Calculated properties

SiMe3(NMe2) adsorbed on α-cristobalite SiO2(101) with 4.9 F per nm², coverage 0.61 × 10¹⁴ cm⁻², molecular state by r2SCAN+rVV10 (remark: not checked against measurements) → adsorption energy (negative if bound) -0.58 eV
hexafluoroacetylacetone (enol) adsorbed on bare Cu2O(111), coverage 0.81 × 10¹⁴ cm⁻², molecular state by rev-vdW-DF2//r2SCAN+rVV10 (remark: not checked against measurements; at best metastable, as a reacted form is lower in r2SCAN+rVV10) → adsorption energy (negative if bound) -0.79 eV
Al(N(CH3)2)2(CH3O) adsorbed on Al-terminated Al3Ta(110) by r2SCAN+rVV10//rev-vdW-DF2 (remark: the same calculation in rev-vdW-DF2 missed its lab check) → adsorption energy E_ads (negative = bound) -3.67 eV, formation energy E_f with respect to solid aluminum and gaseous CH4, NH3, H2O and H2 0.68 eV
MoO2Cl2 on Ru(0001) precovered with 0.25 ML O in hcp sites, (2×2) cell, coverage 0.99 × 10¹⁴ cm⁻², molecular state by vdW-DF2 (remark: not checked against measurements; at best metastable, as a reacted form is lower in r2SCAN+rVV10) → adsorption energy (negative if bound) -1.13 eV